Computed values

- MoP (space group P-6m2), Mo migration by the vacancy mechanism, self-diffusion, rich limits set by the pure elements or spontaneous vacancies, ignoring other compounds: RPBE on r2SCAN geometries (remark: the same calculation in r2SCAN missed its lab check; a structure wasn't relaxed in its final electronic state; a saddle isn't fully relaxed; diffusion in real samples may be far faster) Mo-rich activation energy for diffusion via equilibrium vacancies 5.91 eV, P-rich activation energy for diffusion via equilibrium vacancies 4.66 eV
- titanium trialuminide (space group #139), Ta diffusion via vacancies, on Al's site, paired with a vacancy of Al, rich limits set by the pure elements or spontaneous vacancies, ignoring other compounds: PBEsol on r2SCAN geometries (remark: the same calculation in r2SCAN missed its lab check; a lower, disordered structure isn't counted; an upper bound; diffusion in real samples may be far faster) Ti-rich activation energy for diffusion via equilibrium vacancies 2.98 eV, Al-rich activation energy for diffusion via equilibrium vacancies 3.52 eV
- nickel monosilicide (space group #62), Sn diffusion via vacancies, on Si's site, paired with a vacancy of Si, axes b < a < c, rich limits set by the pure elements or spontaneous vacancies, ignoring other compounds: DFT (r2SCAN) (remark: this method missed its lab check; an upper bound; diffusion in real samples may be far faster) Ni-rich activation energy for diffusion via equilibrium vacancies 1.85 eV, Si-rich activation energy for diffusion via equilibrium vacancies 2.79 eV
- ditantalum nitride (space group #162), Mn diffusion via vacancies, on Ta's site, paired with a vacancy of Ta, rich limits set by the pure elements or spontaneous vacancies, ignoring other compounds: optB86b-vdW on r2SCAN geometries (remark: the same calculation in r2SCAN missed its lab check; diffusion in real samples may be far faster) Ta-rich activation energy for diffusion via equilibrium vacancies 5.40 eV, N-rich activation energy for diffusion via equilibrium vacancies 3.85 eV
- V2AlC (space group P63/mmc), Cu migration by the vacancy mechanism, on Al's site, paired with a vacancy of Al: PBEsol on r2SCAN geometries (remark: the same calculation in r2SCAN missed its lab check; diffusion in real samples may be far faster) diffusion activation energy at the equilibrium vacancy concentration, bulk Al reference 3.88 eV
- Rh (space group Fm-3m), Ti migration by the vacancy mechanism, on Rh's site, paired with a vacancy of Rh: optB86b-vdW on r2SCAN geometries (remark: the same calculation in r2SCAN missed its lab check on differences between solutes) E_a for diffusion, equilibrium c_v 3.91 eV, extrinsic diffusion activation energy (fixed vacancy concentration) 1.86 eV
- molybdenum disilicide (space group #139), Zn diffusion via vacancies, on Si's site, paired with a vacancy of Si, rich limits set by the pure elements or spontaneous vacancies, ignoring other compounds: PBEsol on r2SCAN geometries (remark: the same calculation in r2SCAN missed its lab check; may not be converged with the cell's size; diffusion in real samples may be far faster) Mo-rich activation energy for diffusion via equilibrium vacancies 2.59 eV, Si-rich activation energy for diffusion via equilibrium vacancies 3.49 eV
- tungsten disilicide (space group #139), Mg diffusion via vacancies, on Si's site, paired with a vacancy of Si, rich limits set by the pure elements or spontaneous vacancies, ignoring other compounds: optB86b-vdW on r2SCAN geometries (remark: the same calculation in r2SCAN missed its lab check; may not be converged with the cell's size; diffusion in real samples may be far faster) W-rich activation energy for diffusion via equilibrium vacancies 2.30 eV, Si-rich activation energy for diffusion via equilibrium vacancies 2.76 eV